{"compound": "TlZnCl3", "space_group": "C2/m", "system": "(001) surface, 4.9 Å film", "method": "DFT-HSE06", "E_surf [J m⁻²]": 0.03}
{"compound": "HfSe₃", "space_group": "P2₁/m", "system": "2D sheet, layer count 2", "method": "r2SCAN+D3(BJ)", "conduction band minimum below the vacuum level [eV]": 4.98}
{"compound": "Zn2TiO4", "space_group": "P4322", "system": "Te substituting for Zn (6-fold site), 1 in 8", "method": "r2SCANh", "calculated maximum bandgap in the neighbourhood of the Fermi energy [eV]": 1.000, "calculated energy of the lowest unoccupied state relative to the highest occupied state [eV]": 0.839, "cell spin magnetic moment [μB]": 2, "maximum spin magnetic moment on a single atom [μB]": 0.727, "measured": "undoped Zn2TiO4 (cubic inverse spinel, Fd-3m): optical gap = 3.44 eV (direct Tauc plot, phase assigned within multiphase powder, diffuse reflectance Tauc plot)"}
{"compound": "ZrCu₃LiSe₄", "space_group": "P4̄3m", "method": "DFT-r2SCAN", "remark": "doubtful", "me* [m_0]": 0.51}
{"compound": "Zn₆MnMg", "space_group": "Amm2", "system": "(010) facet, d_slab = 4.1 Å", "method": "DFT-PBEsol", "calculated Eg [eV]": 0.00}
{"compound": "Hf₄GeSi", "space_group": "P4/mcc", "system": "titanium at the hafnium position (TiHf), 1 out of 16", "method": "DFT-HSE06", "electronic density of states near the Fermi level (within about 0.4 eV) [states/eV per atom]": 0.309}
{"compound": "ZrHf₄STe₉", "space_group": "Cm", "system": "2D sheet, 1-layer", "method": "r2SCAN+D3(BJ)-ATM", "electronic density of states near the Fermi level (within about 0.2 eV) [states/eV per atom]": 0.165}
{"compound": "Pt₃S₂Te₂Se₂", "system": "2D sheet", "method": "DFT (LDA)", "conduction band minimum below the vacuum level [eV]": 4.63}